* AlTi4C2P (#187): r²SCAN electrons per atom (filled shells, P 3p) 3.8, band centre from the Fermi level (filled shells, P 3p) -3.39 eV